Crystal  Space group  Case  Theory  Remark  Formation enthalpy [eV]
LaRu3Ta2  P4/mmm, #123  neutral Ru_Ta defect, 24-atom simulation cell, with respect to the elemental phases  r2SCAN  -  2.31
InMgRhZr  F-43m, #216  neutral Mg_Rh defect, 32-atom simulation cell, with respect to the elemental phases  optB88-vdW  doubtful: it includes the strain energy of another functional's geometry  3.38